r2SCAN gives a (302̄) slab of monoclinic Rb₂Sb₄S₇ [No. 14] a surface energy of 0.2 J/m².